DFT results

Calculations on Fe2CoAl2Ga2 in Fmmm (-4.5% biaxial strain in the (001) plane, other dimensions held) with r2SCAN-L yield a DOS near EF (about ±0.2 eV) of 0.375 states/eV per atom.
Calculations on gallium(III) telluride in Fmm2 with r2SCAN+D3(BJ) yield a DOS near EF (about ±0.2 eV) of 0.430 states/eV per atom.
With HSEsol+SOC, we obtain for Zn2InAs2 in I4/mmm a DOS near EF (about ±0.2 eV) of 0.279 states/eV per atom.
With r2SCAN+rVV10, we obtain for gray As in R-3m (+1.5% uniaxial strain along [11-20]) (remark: doubtful: the k-mesh, or the interpolation on it, may be too coarse) a DOS near EF (about ±0.2 eV) of 0.073 states/eV per atom.
Calculations on PtPdSi2 in Pmc2_1 with LAK yield a DOS near EF (about ±0.2 eV) of 0.250 states/eV per atom.
Calculations on Cu6InSn in P-6m2 with LDA (VWN) yield a DOS near EF (about ±0.2 eV) of 0.306 states/eV per atom.
With HSE06, we obtain for Nb3VCo2Si4 in C2 a DOS near EF (about ±0.2 eV) of 0.438 states/eV per atom.
With revTPSS, we obtain for MnP-type PdSi in Pnma (+2.25% uniaxial strain along [010]) a DOS near EF (about ±0.2 eV) of 0.233 states/eV per atom.